Calculated properties

Formula  Symmetry  Case  Theory  Remark  Result
amorphous indium zinc oxide with an atomic In:Zn ratio of 1:3  -  O atom (neighbours Zn at 1.93 Å (which has 4 O), Zn at 2.03 Å (4 O), Zn at 2.11 Å (4 O), In at 2.15 Å (5 O); 2.37 Å from the defect) at an O vacancy with one H 3.5 Å away (charge -1; as H on metal; the missing O was bonded to 1 In and 3 Zn; the metals nearest to the vacant site are Zn at 1.5 Å, Zn at 2.0 Å, Zn at 2.1 Å, In at 2.1 Å and In at 3.5 Å)  LAK on r2SCAN geometries  such values missed their lab check; a learned potential made the glass; it may ionize in a larger cell; metals trap two of the electrons, and in HSE06 such forms are almost never as stable as charge +1; the sign means little, as η is near 1  ¹⁷O C_Q 2.72 MHz; asymmetry parameter η of the electric field gradient tensor 0.86
amorphous HfO2 on amorphous In3GaZn2O8  -  O vacancy (charge 0; 0.5 Å into the amorphous In3GaZn2O8 from the interface; nearest its centre are Ga at 1.4 Å, Zn at 1.6 Å and Hf at 2.1 Å) in a stack  PBEsol on HSE06 geometries  atoms' shifts narrowly missed their lab check; one small model of the interface  defect-induced initial-state Ga 2p core-level shift for one atom 1.4 Å from the defect center 0.34 eV; defect-induced initial-state Zn 2p core-level shift for one atom 1.6 Å from the defect center 0.68 eV; defect-induced initial-state Hf 4f core-level shift for one atom 2.1 Å from the defect center 0.21 eV; defect-induced initial-state O 1s core-level shift for one atom 2.5 Å from the defect center 0.08 eV; defect-induced initial-state O 1s core-level shift for one atom 2.7 Å from the defect center 0.22 eV; change in O 1s binding energy on introducing the defect (initial-state model, single atom, lower in value of 2 kinds of site 2.8 Å from the defect centre) -0.12 eV
NH2/NH-terminated β-Si3N4(0001) (6.0 NH2 nm⁻², 6.0 NH nm⁻²)  -  band of the rock of NH2 bonded to Si (mixed with the antisymmetric Si-N stretch of NH bonded to two Si; the 3rd highest in wavenumber of 3 such; one mode per cell) at the reacting site before the step N-H* + N-Hf(NH2)3* → (N)2Hf(NH2)2* + NH3 (earlier: HfCl4 binds at N-H and loses Cl as HCl, then NH3 replaces the grafted group's Cl with NH2, releasing HCl (three times)), supercell cross-section 1.5 nm²  PBEsol  not checked against measurements; less sure, as it couples to atoms that were held  absolute IR intensity A per cell (E-field perpendicular to the surface) 9.6 km/mol
cubic BN (F-43m) with a 6.25% S fraction on the N sublattice (5.3×10²¹ cm⁻³)  -  neutral dopants in a periodic supercell, undoped r2SCAN lattice parameters, without SOC  LAK on r2SCAN geometries  the same calculation in HSE06 missed its lab check  optical effective mass of the undoped host in the rigid-band approximation at the same electron concentration 0.487 m_e; bare plasma energy for the same number of electrons in the rigid bands of the undoped host 3.88 eV
N-decorated V_O near the interface between the (001) face of monoclinic HfO2 and amorphous SiO2  -  0.5 Å from interface 2, on the monoclinic HfO2 side  r²SCAN  one site in one model; shallow levels aren't counted  lowest-formation-energy charge state at the VBM of monoclinic HfO2 2 e; stable charge state at EF = E_CBM of monoclinic HfO2 -1 e
wurtzite AlN  P63mc  Be on Al's site next to Zr on Al's site, charge +1, spin 1/2, about C1 symmetry, nucleus: N with 4 Al at 1.89 to 1.90 Å, 2.88 Å from the atom with the most spin  r2SCAN on HSE06 geometries  -  quadrupolar coupling constant CQ for nitrogen-14 0.27 MHz; Voronoi spin population of the atom 0.052 electrons
isolated Ti(ads) at step B (triangular microfacet) of Ag(111)  -  -  transition-state theory on PBEsol with r2SCAN+rVV10's prefactor  the same calculation in r2SCAN+rVV10 missed its lab check on barriers; the adatom is metastable, as it's lower once it enters or rearranges the surface; only a scale, as the barrier is under 3 kT  on-terrace surface-diffusion hopping rate per path at 25 °C 9e+11 s⁻¹; on-terrace surface-diffusion hopping rate per path at 100 °C 1e+12 s⁻¹; on-terrace surface-diffusion hopping rate per path at 250 °C 1.2e+12 s⁻¹; on-terrace surface-diffusion hopping rate per path at 400 °C 1.3e+12 s⁻¹
amorphous gallium zinc oxide with an atomic Ga:Zn ratio of 1:2  -  O atom (bonded to 2 Ga and 2 Zn; 3.52 Å from the defect) at interstitial H (charge -1; as a hydroxyl; nearest metals Zn at 2.5 Å, Ga at 2.5 Å, Zn at 2.6 Å, Zn at 2.7 Å and Zn at 3.0 Å)  r²SCAN  such values missed their lab check; a learned potential made the glass; metals trap two of the electrons, and in HSE06 such forms are almost never as stable as charge +1; includes a lasting rearrangement of the glass  ¹⁷O C_Q -2.94 MHz; asymmetry parameter η of the electric field gradient tensor 0.45